First-principles data

- P42/nmc ZrO$_2$ containing 3.12% uncompensated V_O per O site, clamped to the polar phase's (111) plane at +2% biaxial strain, in its own lowest orientation, Zr32O62 cell: r2SCAN+rVV10 effective coordination number of Zr 6.2, mean bond length of Zr 2.149 Å, effective coordination number of O 3.2, mean bond length of O 2.148 Å
- wurtzite Al$_{0.75}$Sc$_{0.25}$N with 2.08% Zn and 2.08% Zr on the cation sublattice, stress-free, one quasi-random Al34Sc12ZrZnN48 cell: r2SCAN+rVV10 effective coordination number of Zr 4.0, mean bond length of Zr 2.072 Å, effective coordination number of N 3.8, mean bond length of N 1.935 Å
- polar Pca2₁ orthorhombic ZrO$_2$, (011) film at -1% biaxial strain: r2SCAN+rVV10 effective coordination number of Zr 6.8, mean bond length of Zr 2.141 Å, effective coordination number of O 3.4, mean bond length of O 2.139 Å
- Ruddlesden-Popper Ca3Zr2O7, stress-free, space group Cmc21: r2SCAN+rVV10 (remark: not checked against measurements) effective coordination number of Zr 6, largest displacement of Zr from its ideal site 0.13 Å, largest displacement of O from its ideal site 0.71 Å
- vacancy-compensated Zr-doped zinc-blende GaN (Zr on 12.5% and vacancies on 4.17% of cation sites), stress-free, one quasi-random Ga40Zr6N48 cell: r2SCAN+rVV10 effective coordination number of Zr 3.9, mean bond length of Zr 2.082 Å, effective coordination number of Ga 4.0, mean bond length of Ga 1.948 Å, effective coordination number of N 3.7, mean bond length of N 1.959 Å
- CaZrO$_3$ perovskite, (111) film at +2% biaxial strain, space group P21/c: r2SCAN+rVV10 (remark: not checked against measurements) effective coordination number of Zr 6, largest displacement of Zr from its ideal site 0.00 Å, largest displacement of O from its ideal site 0.64 Å
- rutile TiO$_2$ with 1 Ti replaced by Zr in a supercell of 8 formula units, (110) film at -2% biaxial strain, space group Imm2: r2SCAN+rVV10 (remark: not checked against measurements; for one orientation of the dopants) effective coordination number of Zr 5.9, largest displacement of Zr from its ideal site 0.15 Å, largest displacement of O from its ideal site 0.18 Å
- antipolar orthorhombic (Pbca) HfO2 with Zr on 50% of the cation sites, with the dopants filling adjacent cation planes in turn, normal to the polar phase's a axis, stress-free, Hf16Zr16O64 cell: r2SCAN+rVV10 effective coordination number of Zr 6.8, mean bond length of Zr 2.148 Å, effective coordination number of Hf 6.9, mean bond length of Hf 2.136 Å, effective coordination number of O 3.5, mean bond length of O 2.140 Å
- Ruddlesden-Popper Ba2ZrO4, (001) film at -2% biaxial strain, space group I4/mmm: r2SCAN+rVV10 (remark: not checked against measurements) effective coordination number of Zr 5.9, largest displacement of Zr from its ideal site 0.00 Å, largest displacement of O from its ideal site 0.03 Å
- Zr-substituted perovskite CaTiO$_3$ (6 Zr on Ti sites per 8 formula units), one quasi-random cell, stress-free, space group P21: r2SCAN+rVV10 (remark: not checked against measurements) effective coordination number of Zr 6, largest displacement of Zr from its ideal site 0.03 Å, mean bond length of Ti 1.954 Å, shortest bond of Ti 1.836 Å, effective coordination number of Ti 5.3, largest displacement of Ti from its ideal site 0.13 Å
- periodic stack of TiO$_2$ and ZrO$_2$ (110) layers sharing one rutile lattice, 1 and 3 cation planes in turn, stress-free, space group Pm: r2SCAN+rVV10 (remark: not checked against measurements) effective coordination number of Zr 6, largest displacement of Zr from its ideal site 0.09 Å, largest displacement of O from its ideal site 0.15 Å
- P42/nmc ZrO$_2$ containing 1.56% uncompensated V_O per O site, clamped to the polar phase's (111) plane at +2% biaxial strain, in its own lowest orientation, Zr32O63 cell: r2SCAN+rVV10 effective coordination number of Zr 6.2, mean bond length of Zr 2.148 Å, effective coordination number of O 3.2, mean bond length of O 2.148 Å